r²SCAN predicts that PdSnF8 (space group C2/m) has an electronic permittivity by r2SCAN of 3.03. r²SCAN+rVV10 gives yttrium nickel iodide (Y$_3$Ni$_4$I) (space group #187) a formation energy of -0.56 eV per atom. Our DFT code (PBE, 216 sites) gives the NV⁻ center in 3C-SiC with Ge at the cap site under (+1, +0.5, 0)% strain a zero-field splitting D of 889.1 MHz and a rhombic splitting E of 35.3 MHz. r²SCAN predicts that intermetallic ThPt$_2$ (space group #227) has a net magnetic moment of 0.00 μB per atom. VASP (PBEsol) predicts that Σ5(310) Al GB with two segregated Co atoms has a boundary energy of -0.179 J/m², a work of separation of 2.28 J/m² and a segregation energy of -0.593 eV per solute. r²SCAN predicts that BaSnI (space group R-3m) has a net magnetic moment of 0.00 μB per atom. the study of doping limits (r²SCAN, against HSE06's band edges) predicts that Cs2Li3InO4 (space group Ibam) has a p-type doping limit above the valence-band top of 0.86 eV and a n-type doping limit below the conduction-band bottom of 1.19 eV. r²SCAN+rVV10 predicts that LiSbTeO6 (space group R3) has a density of 5.99 g/cm³, an energy above competing phases of 13 meV/atom and a cohesive energy of 4.17 eV/atom. vdW-DF3-opt2 predicts that thallium actinium iodide (TlAc$_2$I$_2$) (space group #166) has a density of 7.22 g/cm³, an energy above competing phases of 54 meV/atom and a states at Fermi level of 0.50 per eV per atom. r²SCAN+rVV10 gives the (110) facet of ordered GeTe₀.₅Se₀.₅S (space group C2) a surface energy of 0.50 J/m². golden-rule ionisation rates on PBE orbitals with energies matched to HSE06 predicts that 1.4 µm of InP, doped to 1.5e16 cm⁻³ has an electrons' ionisation threshold of 3.56 eV. r²SCAN predicts that the (112) surface of BaAg2Ge2 (space group I4/mmm) has a surface energy of 0.68 J/m². r²SCAN gives γ-MoNa$_2$O$_4$ an electron self-trapping energy of 1.07 eV, a depth of the self-trapped electron's level of 2.51 eV and a depth of the level of an electron self-trapped on Mo of 2.51 eV. Our DFT code (PBEsol) predicts that HfO2: polar orthorhombic HfO2 with 1 La, 1 O and 1 Ta added, and 2 Hf removed, in charge state −2, structure a9087d has an energy from the start of -0.41 eV. r²SCAN gives intermetallic Ni$_2$RhPt$_2$ (space group #83) a density of 15.19 g/cm³, an energy above competing phases of 33 meV/atom, a cohesive energy of 5.29 eV/atom and a states at Fermi level of 0.99 per eV per atom. GGA-PBE gives the +1.5% strained HO-Si-CH$_2$-Si-F dimer structure a strain and crowding energy of -0.05 eV per dimer.